ordered TiSi₀.₅Ge₀.₅ (Pmmm), +1% biaxial strain in the (001) plane | GGA-PBE | d_max from Ge to its first coordination shell 2.909 Å | strain along the (001) plane normal -1.728 %
ordered Ge₁.₅Si₁.₅N₄ (Imm2), -4.5% uniaxial strain along [100] | GGA-PBE | d_max from Ge to its first coordination shell 2.038 Å | average transverse strain 0.808 %
ordered Si₂.₅Ge₀.₅C₂ (Cm), +0.8% biaxial strain in the (001) plane | GGA-PBEsol | d_max from Ge to its first coordination shell 2.301 Å | strain along the (001) plane normal -0.506 %
Y₂Re₄SiGeC₂ (Amm2) | GGA-PBEsol | d_max from Ge to its first coordination shell 2.516 Å
GeSi2N4 (Cc), -1.5% biaxial strain in the (001) plane | GGA-PBEsol | d_max from Ge to its first coordination shell 1.833 Å | strain along the (001) plane normal 0.921 %
ordered Si₁.₅Ge₀.₅C (Imm2) | GGA-PBEsol | d_max from Ge to its first coordination shell 2.379 Å
Ir2GeSi (Pmn21), -1% uniaxial strain along [100] | GGA-PBEsol | d_max from Ge to its first coordination shell 2.799 Å | average transverse strain 0.345 %
TiGeSi (Fdd2), +0.8% biaxial strain in the (001) plane | GGA-PBEsol | d_max from Ge to its first coordination shell 2.830 Å | strain along the (001) plane normal -0.165 %